Computed values

| crystal | symmetry | theory | result |
|---|---|---|---|
| tetragonal ordered LaRh2In0.5Ga1.5 | P-4m2, No. 115 | r²SCAN | states at the Fermi level per eV per atom of its element (Ga 4p) 0.29 |
| monoclinic Nb6RuIr5 | C2/m, No. 12 | r²SCAN | states at the Fermi level per eV per atom of its element (Nb 4d) 0.94; states at the Fermi level per eV per atom of its element (Ru 4d) 0.76; states at the Fermi level per eV per atom of its element (Ir 5d) 0.44 |
| Mg3Pd2PtIn3 | P-62m | r²SCAN | states at the Fermi level per eV per atom of its element (Pd 4d) 0.15; states at the Fermi level per eV per atom of its element (Pt 5d) 0.19; states at the Fermi level per eV per atom of its element (In 5s) 0.086; states at the Fermi level per eV per atom of its element (In 5p) 0.44 |
| hexagonal Mg3Rh2PdSn3 | P-62m, No. 189 | r²SCAN | states at the Fermi level per eV per atom of its element (Rh 4d) 0.31; states at the Fermi level per eV per atom of its element (Pd 4d) 0.061; states at the Fermi level per eV per atom of its element (Sn 5s) 0.058; states at the Fermi level per eV per atom of its element (Sn 5p) 0.21 |
| monoclinic Cu3Te4 | C2/m, No. 12 | r2SCAN+rVV10 | states at the Fermi level per eV per atom of its element (Cu 3d) 0.17; states at the Fermi level per eV per atom of its element (Te 5s) 0.018; states at the Fermi level per eV per atom of its element (Te 5p) 0.54 |
| orthorhombic Mg8IrPd2 | Immm, No. 71 | r²SCAN | states at the Fermi level per eV per atom of its element (Ir 5d) 0.45; states at the Fermi level per eV per atom of its element (Pd 4d) 0.11 |
| V7Ru5 | Cmmm | r²SCAN | states at the Fermi level per eV per atom of its element (V 3d) 1.12; states at the Fermi level per eV per atom of its element (Ru 4d) 0.43 |
| LaEuH5 | I41md | r²SCAN | states at the Fermi level per eV per atom of its element (La 5d) 0.12; states at the Fermi level per eV per atom of its element (La 4f) 0.014; states at the Fermi level per eV per atom of its element (Eu 5d) 0.069; states at the Fermi level per eV per atom of its element (Eu 4f) 2.42; states at the Fermi level per eV per atom of its element (H 1s) 0.009 |
| orthorhombic PuRu2SiC | Cmcm, No. 63 | r²SCAN | states at the Fermi level per eV per atom of its element (Pu 6d) 0.36; states at the Fermi level per eV per atom of its element (Pu 5f) 1.79; states at the Fermi level per eV per atom of its element (Ru 4d) 0.70; states at the Fermi level per eV per atom of its element (Si 3p) 0.17; states at the Fermi level per eV per atom of its element (C 2p) 0.14 |
| tetragonal LaMnNiP2 | I-4m2, No. 119 | r²SCAN | states at the Fermi level per eV per atom of its element (La 5d) 0.36; states at the Fermi level per eV per atom of its element (La 4f) 0.084; states at the Fermi level per eV per atom of its element (Mn 3d) 0.24; states at the Fermi level per eV per atom of its element (Ni 3d) 0.41; states at the Fermi level per eV per atom of its element (P 3p) 0.22 |
| orthorhombic Zr2CdIn | Cmmm, No. 65 | r²SCAN | states at the Fermi level per eV per atom of its element (Zr 4d) 1.14; states at the Fermi level per eV per atom of its element (Cd 4d) 0.017; states at the Fermi level per eV per atom of its element (In 5s) 0.009; states at the Fermi level per eV per atom of its element (In 5p) 0.21 |
| rhombohedral Ti4Pd2Zn | R-3m, No. 166 | r²SCAN | states at the Fermi level per eV per atom of its element (Ti 3d) 0.67; states at the Fermi level per eV per atom of its element (Pd 4d) 0.21; states at the Fermi level per eV per atom of its element (Zn 3d) 0.006 |
| trigonal Pt2InS3 | P-3m1, No. 164 | r²SCAN | states at the Fermi level per eV per atom of its element (Pt 5d) 0.23; states at the Fermi level per eV per atom of its element (In 5s) 0.13; states at the Fermi level per eV per atom of its element (In 5p) 0.29; states at the Fermi level per eV per atom of its element (S 3p) 0.16 |
| Ba2RhSb | Amm2 | r2SCAN+rVV10 | states at the Fermi level per eV per atom of its element (Ba 5d) 0.24; states at the Fermi level per eV per atom of its element (Rh 4d) 0.24; states at the Fermi level per eV per atom of its element (Sb 5s) 0.001; states at the Fermi level per eV per atom of its element (Sb 5p) 0.15 |
| orthorhombic Cu4Au3Zn | Immm, No. 71 | r²SCAN | states at the Fermi level per eV per atom of its element (Cu 3d) 0.11; states at the Fermi level per eV per atom of its element (Au 5d) 0.071; states at the Fermi level per eV per atom of its element (Zn 3d) 0.006 |
| tetragonal TiVGa | P4/nmm, No. 129 | r²SCAN | states at the Fermi level per eV per atom of its element (Ti 3d) 0.60; states at the Fermi level per eV per atom of its element (V 3d) 1.15; states at the Fermi level per eV per atom of its element (Ga 4s) 0.010; states at the Fermi level per eV per atom of its element (Ga 4p) 0.13 |
| hexagonal Ti5MoGa3 | P6_3/mcm, No. 193 | r²SCAN | states at the Fermi level per eV per atom of its element (Ti 3d) 0.88; states at the Fermi level per eV per atom of its element (Mo 4d) 0.51; states at the Fermi level per eV per atom of its element (Ga 4s) 0.015; states at the Fermi level per eV per atom of its element (Ga 4p) 0.13 |
| cubic Sc4Bi3 | I-43d, No. 220 | r2SCAN+rVV10 | states at the Fermi level per eV per atom of its element (Sc 3d) 0.47; states at the Fermi level per eV per atom of its element (Bi 6s) 0.005; states at the Fermi level per eV per atom of its element (Bi 6p) 0.087 |
| cubic Ni4BiSb12 | Im-3, No. 204 | r²SCAN | states at the Fermi level per eV per atom of its element (Ni 3d) 0.64; states at the Fermi level per eV per atom of its element (Bi 6s) 0.024; states at the Fermi level per eV per atom of its element (Bi 6p) 1.17; states at the Fermi level per eV per atom of its element (Sb 5s) 0.081; states at the Fermi level per eV per atom of its element (Sb 5p) 0.39 |
| rock-salt lanthanum phosphide | - | r2SCAN+rVV10 | states at the Fermi level per eV per atom of its element (La 5d) 0.009; states at the Fermi level per eV per atom of its element (La 4f) 0.004; states at the Fermi level per eV per atom of its element (P 3p) 0.018 |
| triclinic Hg3SnH4 | P-1, No. 2 | r²SCAN | states at the Fermi level per eV per atom of its element (Hg 5d) 0.007; states at the Fermi level per eV per atom of its element (Sn 5s) 0.046; states at the Fermi level per eV per atom of its element (Sn 5p) 0.50; states at the Fermi level per eV per atom of its element (H 1s) 0.005 |
| rhombohedral Ca3Zn8In | R3m, No. 160 | r²SCAN | states at the Fermi level per eV per atom of its element (Ca 3d) 0.55; states at the Fermi level per eV per atom of its element (Zn 3d) 0.008; states at the Fermi level per eV per atom of its element (In 5s) 0.083; states at the Fermi level per eV per atom of its element (In 5p) 0.35 |
| orthorhombic CaLa3In2 | Pmma, No. 51 | r²SCAN | states at the Fermi level per eV per atom of its element (Ca 3d) 0.11; states at the Fermi level per eV per atom of its element (La 5d) 0.42; states at the Fermi level per eV per atom of its element (La 4f) 0.046; states at the Fermi level per eV per atom of its element (In 5s) 0.007; states at the Fermi level per eV per atom of its element (In 5p) 0.25 |
| trigonal ZrRu3Ga2 | P-3m1, No. 164 | r²SCAN | states at the Fermi level per eV per atom of its element (Zr 4d) 0.15; states at the Fermi level per eV per atom of its element (Ru 4d) 0.94; states at the Fermi level per eV per atom of its element (Ga 4s) 0.035; states at the Fermi level per eV per atom of its element (Ga 4p) 0.17 |
| orthorhombic Yb2RuB6 | Pbam, No. 55 | r²SCAN | states at the Fermi level per eV per atom of its element (Yb 5d) 0.18; states at the Fermi level per eV per atom of its element (Yb 4f) 2.84; states at the Fermi level per eV per atom of its element (Ru 4d) 0.34; states at the Fermi level per eV per atom of its element (B 2p) 0.088 |
| tetragonal Zr2TiIr9 | P4/mmm, No. 123 | r²SCAN | states at the Fermi level per eV per atom of its element (Zr 4d) 0.29; states at the Fermi level per eV per atom of its element (Ti 3d) 0.43; states at the Fermi level per eV per atom of its element (Ir 5d) 0.65 |
| orthorhombic Sr2BiSe4 | Pbam, No. 55 | r2SCAN+rVV10 | states at the Fermi level per eV per atom of its element (Sr 4d) 0.12; states at the Fermi level per eV per atom of its element (Bi 6s) 0.42; states at the Fermi level per eV per atom of its element (Bi 6p) 0.067; states at the Fermi level per eV per atom of its element (Se 4p) 0.82 |
| tetragonal MnNi2Pd9 | P4/mmm, No. 123 | r²SCAN | states at the Fermi level per eV per atom of its element (Mn 3d) 0.15; states at the Fermi level per eV per atom of its element (Ni 3d) 1.92; states at the Fermi level per eV per atom of its element (Pd 4d) 0.85 |
| Y4Rh7Sn6 | Im-3m | r²SCAN | states at the Fermi level per eV per atom of its element (Y 4d) 0.57; states at the Fermi level per eV per atom of its element (Rh 4d) 0.44; states at the Fermi level per eV per atom of its element (Sn 5s) 0.031; states at the Fermi level per eV per atom of its element (Sn 5p) 0.32 |
| Y3RuGe3 | C2/m | r²SCAN | states at the Fermi level per eV per atom of its element (Y 4d) 0.56; states at the Fermi level per eV per atom of its element (Ru 4d) 0.51; states at the Fermi level per eV per atom of its element (Ge 4s) 0.014; states at the Fermi level per eV per atom of its element (Ge 4p) 0.18 |
| Sc4PdC2 | Cmcm | r²SCAN | states at the Fermi level per eV per atom of its element (Sc 3d) 0.74; states at the Fermi level per eV per atom of its element (Pd 4d) 0.11; states at the Fermi level per eV per atom of its element (C 2p) 0.17 |
| monoclinic Ru2Sb3Te | Pm, No. 6 | r²SCAN | states at the Fermi level per eV per atom of its element (Ru 4d) 0.30; states at the Fermi level per eV per atom of its element (Sb 5s) 0.011; states at the Fermi level per eV per atom of its element (Sb 5p) 0.11; states at the Fermi level per eV per atom of its element (Te 5s) 0.013; states at the Fermi level per eV per atom of its element (Te 5p) 0.14 |